Calculated properties

Q: What does r²SCAN+rVV10 give for Hf3CN2 [No. 69]?
A: The calculated Eg is 0.00 eV.

Q: What does DFT-PBEsol give for PdNiAg2 [No. 47] (+1.6% biaxial strain in the (010) plane)?
A: The DOS within ~0.2 eV of EF is 1.004 states/eV per atom, the spin polarisation in the vicinity of the Fermi level is -59.61 %, the largest local magnetic moment (spin contribution) is 0.432 μB, the E_strain is 1.822 meV/atom and the mean in-plane stress (negative in compression) is 1.144 GPa.

Q: What does DFT-r2SCAN give for CuAu-ordered In0.5Ga0.5P [No. 115]?
A: The volumetric mass density is 4.475 g/cm3, the mean nearest-neighbor separation is 2.425 angstrom, the unit-cell edge length a is 4.001 angstrom, the lattice parameter c is 5.713 angstrom and the ⟨dNN⟩ (P site, 4-fold coordination) is 2.460 angstrom.

Task: estimate the DFT (LDA) result for Hg4Cr2As3I3 [No. 6] (-0.75% biaxial strain in the (100) plane).
Answer: magnetic moment 0.66 μB/atom

Q: What does MACE-MPA-0 (machine-learned potential) give for MnPtAs [No. 131]?
A: The VRH shear modulus G is 24.93 GPa, the E_VRH is 70.03 GPa, the elastic modulus C11 is 162.5 GPa, the elastic modulus C12 is 88.38 GPa, the elastic modulus C13 is 103.9 GPa and the elastic modulus C33 is 189.6 GPa.

Q: What does DFT-PBE give for SiC (carborundum) [No. 166] (+1.6% uniaxial strain along [11-20], other dimensions held)?
A: The mean nearest-neighbor separation is 1.765 angstrom, the shortest C–neighbor distance in the first coordination shell is 1.617 angstrom and the distance from carbon to the furthest atom in its first coordination sphere is 1.617 angstrom.

Task: estimate the DFT-PBE result for LiAgGa2Si2 [No. 164] (at 1.5 GPa).
Answer: mean atomic volume 17.3 Å³ per atom

Q: What does PBE+U give for Cs3V2O2F7 [No. 15]?
A: The magnetic moment is 0.14 μB/atom.

Q: What does DFT (LDA) give for Sc2ZnO4 [R3m] (remark: doubtful: it includes the strain energy of another functional's geometry)?
A: The ΔEf is -3.37 eV per atom.

Q: What does DFT-PBEsol give for NiS (nickel sulphide) [No. 131] (on the lattice of PtS)?
A: The mean nearest-neighbor separation is 2.306 angstrom and the ⟨dNN⟩ (Ni site, 4-fold coordination) is 2.306 angstrom.

Q: What does DFT-r2SCAN give for SrScCu10 [No. 191] (at 16 GPa)?
A: The DOS within ~0.4 eV of EF is 0.435 states/eV per atom.

Q: What does PBE0 give for MgZn2SSe2 [No. 156] (on the lattice of CdZn2SSe2)?
A: The calculated min. direct gap is 3.286 eV.

Q: What does LAK give for Mg3CuO4 [No. 221]?
A: The DOS within ~0.4 eV of EF is 0.172 states/eV per atom.

Q: What does DFT-r2SCAN give for Hf2Ti3CN4 [No. 160] (-1% biaxial strain in the (0001) plane)?
A: The calculated Eg is 0.00 eV.

Q: What does DFT-r2SCAN give for hexagonal zinc telluride [No. 186]?
A: The ΔEf is -0.56 eV per atom.
In experiments on ZnTe (F-43m), the formation enthalpy is -117.6 kJ/mol, or -0.6094 eV/atom.

Q: What does DFT-PBEsol give for a sheet of AlS?
A: The average two-dimensional elastic modulus E2D is 37.28 N/m.